When monoclinic Ba$_{2}$CuNiO$_{4}$ (space group C2/m) is calculated with SevenNet-l3i5+D3(BJ) (machine-learned potential), the atomic volume is 15.8 Å3/atom.